Computed values

NiHf2 in I4/mcm / r²SCAN+rVV10 / theoretical density 13.14 g/cm³ / ΔE vs. competing phases 9 meV/atom / atomization energy per atom 6.42 eV atom⁻¹ / N(EF) 0.66 per eV per atom
OsLaSi in P4/nmm / r2SCAN / theoretical density 9.11 g/cm³ / ΔE vs. competing phases -40 meV/atom / atomization energy per atom 6.25 eV atom⁻¹ / N(EF) 0.72 per eV per atom